Calculated properties

InVO4 (Cmmm), on the lattice of GaVO4 by PBE => mean nearest-neighbor separation 1.848 Å, average nearest-neighbor distance at the 6-coordinate In site 2.058 Å